compound & theory & remark & calculated Tauc gap energy E$_{T}$ [eV] & refractive index (633 nm) \\
\hline
amorphous Si93Zr7 oxynitride with 76% N & r²SCAN with HSE06's shift & a learned potential made the glass & 3.65 & 1.981 \\
glassy tin magnesium zinc indium oxide (Mg/(Sn+Mg+Zn+In) = 0.15, Zn/(Sn+Mg+Zn+In) = 0.14, In/(Sn+Mg+Zn+In) = 0.12) & r²SCAN with HSE06's shift & a learned potential made the glass & 2.39 & 2.037 \\